Simulation summary

compound & space group & system & functional & remark & result \\
\hline
monoclinic HfO₂ & #14 & P dopant on an O site (PO), O site with 3 Hf ligands, mean bond length 2.08 Å, net spin moment 1 μB when the charge is 0 and 0 μB when it is -1 & r²SCAN & one charge is never the lowest (negative U); the host also self-traps holes; such values missed their lab check & emission width at 0 K (hole capture at charge -1) 0.48 eV \\
beta-Si₃N₄ & - & Au in an interstitial position (Auᵢ), μ_tot(q = 0) = 1 μB, μ_tot(q = -1) = 0 μB & r²SCAN & such values missed their lab check & emission width at 0 K (electron capture at charge 0) 0.59 eV; emission width at 0 K (hole capture at charge -1) 0.57 eV \\
quartz (SiO₂) & #154 & Ir in an interstitial position (Irᵢ), μ_tot(q = 0) = 1 μB, μ_tot(q = -1) = 0 μB & HSE06 & such values missed their lab check & emission width at 0 K (electron capture at charge 0) 0.53 eV; emission width at 0 K (hole capture at charge -1) 0.54 eV \\
Si & - & complex formed by Cu in an interstitial position and substitutional C (Cuᵢ–C_Si), μ_tot(q = +1) = 0 μB, μ_tot(q = 0) = 1 μB & HSE06 & one charge is never the lowest (negative U); the pair isn't bound at some charges; such values missed their lab check & emission width at 0 K (electron capture at charge +1) 0.06 eV; emission width at 0 K (hole capture at charge 0) 0.07 eV \\
4H-SiC & - & Pd dopant on a Si site (PdSi), Si(h) site, total magnetization 3 μ_B (q = -1) and 2 μ_B (q = -2) & DD-r2SCAN & such values missed their lab check & emission width at 0 K (electron capture at charge -1) 0.34 eV; emission width at 0 K (hole capture at charge -2) 0.34 eV \\
zinc-blende SiGe & - & Mn in an interstitial position (Mnᵢ), ordered alloy, total magnetic moment 5 μB for q = +2 and 4 μB for q = +1 & DD-r2SCAN & such values missed their lab check & emission width at 0 K (electron capture at charge +2) 0.09 eV; emission width at 0 K (hole capture at charge +1) 0.10 eV \\
GaN & - & complex formed by H in an interstitial position and a Ge dopant on a Ga site (Hᵢ–Ge_Ga), net spin moment: 1 μB for charge +1, 0 μB for charge 0, metastable defect configuration for charge 0 & DD-r2SCAN & one charge is never the lowest (negative U); the pair isn't bound at some charges; such values missed their lab check & emission width at 0 K (hole capture at charge 0) 0.45 eV \\
MgO & - & P dopant on an O site (PO), μ_tot(q = 0) = 1 μB, μ_tot(q = -1) = 0 μB & r²SCAN & such values missed their lab check & emission width at 0 K (electron capture at charge 0) 0.64 eV \\